Simulation summary

Calculations on SrAl2ZrO6 (R32, no. 155) with r²SCAN yield an electron effective mass m* of 1.42 m_e.

Calculations on Rb2SbSeCl5 (I4mm, no. 107) with PET-OMAD-S+D3(BJ) (machine-learned potential) yield a heat of formation of -1.3 eV/atom.

Calculations on PtNi4 (I4/mmm, no. 139) with r²SCAN+rVV10 yield a volume of 12 Å^3/atom.

With r²SCAN, we obtain for MnIr3Ga4 (Im-3m, no. 229) (remark: not the ground state) a DOS within ~0.2 eV of EF of 0.565 states/eV per atom, a spin polarization ratio near the Fermi energy of -25.29 % and a highest spin moment of any atom of 3.350 μB.

With OFR2, we obtain for Al5N3PSb (R3m) (on the lattice of Al5N3PAs) a calculated bandgap of 0.0 eV.

Calculations on C2H8IN (C2/m, no. 12) (3 GPa) with PET-OMAD-S+D3(BJ) (machine-learned potential) (remark: doubtful: it relaxed to a cell whose proportions differ from the given one's by over 8%) yield a volume of 9 Å^3/atom.

With TASK, we obtain for CB4Cl6O (R3m, no. 160) (remark: doubtful) an electron effective mass m* of 4.45 m_e.

Calculations on Cd2PtSn (Cmc21) (+0.5% uniaxial strain along [001]) with GGA-PBEsol yield a DOS within ~0.2 eV of EF of 0.338 states/eV per atom.

Calculations on MoRuCo2 (I4/mmm, no. 139) with SevenNet-0 (machine-learned potential) (remark: doubtful: it relaxed to a cell whose proportions differ from the given one's by over 8%) yield a volume of 13 Å^3/atom.

Calculations on TaSi3C4 (R3m, no. 160) with SevenNet-l3i5 (machine-learned potential) yield a B0 of 189 GPa.

Calculations on Ni2AgCu5 (C2/m, no. 12) ((010) in-plane biaxial strain of -1%) with r²SCAN yield a DOS within ~0.2 eV of EF of 0.467 states/eV per atom, a spin polarization ratio near the Fermi energy of -25.50 %, a highest spin moment of any atom of 0.421 μB and a mean in-plane stress (negative in compression) of -2.704 GPa.

Calculations on C8H9NOS (P-1) (at 3 GPa) with HISS yield a calculated bandgap of 4.8 eV.

With EAM (force field), we obtain for FePt2Ag (P4/mmm) a G_Hill of 50.83 GPa, a VRH-averaged elastic modulus E of 139.2 GPa, a stiffness matrix element C11 of 303.7 GPa, a stiffness matrix element C12 of 128.6 GPa, a stiffness matrix element C13 of 155.1 GPa and a stiffness matrix element C33 of 173.9 GPa.

Calculations on NiAs-type MgTe with rev-vdW-DF2 yield a relative energy vs. the P-3m1 polymorph of -41.04 meV atom⁻¹.

Calculations on Ga3PNSb (P3m1, no. 156) with PBEsol+D3(BJ) (remark: doubtful) yield a DOS within ~0.2 eV of EF of 0.175 states/eV per atom.

Calculations on MgBe2Zn2S5 (R3m, no. 160) with HSE yield a calculated lowest direct bandgap of 4.016 eV.